Simulation summary

## Mn3Pd5 (Cmmm)
r²SCAN results
formation energy: -0.48 eV per atom

## Al2MoO6 (P42/mnm)
G₀W₀@r²SCAN, before the exciton results
computed band gap by G0W0, before the exciton: 2.49 eV

## O16Sn7W (C2)
r²SCANh results
formation energy: -1.83 eV per atom

## Ga4Sb2SnTe (I-42m), neutral tellurium vacancy defect (Vac_Te)
r²SCAN+rVV10 results
change of the net moment by a vacancy: 0.00 μB